Calculated properties

| Crystal | Symmetry | System | Theory | Remark | ΔEf [eV per atom] |
|---|---|---|---|---|---|
| Zr2CoNiGe2 | P21/c | 2 + 2 superlattice | optB88-vdW | doubtful: it includes the strain energy of another functional's geometry | -0.70 |
| ordered Sr0.5Ca0.5Pt2Sb2 | P4mm | periodic 1/1 multilayer | PET-MAD-S 1.6 (machine-learned potential) | - | -0.81 |